PBEsol predicts that a neutral vacancy on the barium sublattice (V_Ba) in Ba2Ir3O8 [No. 12] (periodic cell with 26 atoms) (remark: doubtful: the average over energy may be far from the value at the Fermi level itself, and can even change the other way) has an average DOS within approximately ±0.4 eV of the Fermi level of 0.483 states/eV per atom. PET-OMat-S (machine-learned potential) gives a neutral Ni-on-Pt antisite (site 1 of 3) in Pt3PdNi7 [P1] (33-atom cell, from the pure elements) a defect formation enthalpy ΔHf of 0.31 eV. HSE06 gives substitutional gold on the magnesium site (Au_Mg) (site 2 of 3) in Mg3MoO6 [No. 146] (4.76% Au doping) (remark: doubtful) a theoretical widest gap in the density of states around EF of 1.145 eV. r²SCAN+SOC predicts that SnS [No. 19] (remark: doubtful: it includes the strain energy of another functional's geometry) has a formation energy from the elements of -0.48 eV/atom. In the lab, SnS (Pnma) shows a formation enthalpy of -100 kJ/mol (298 K).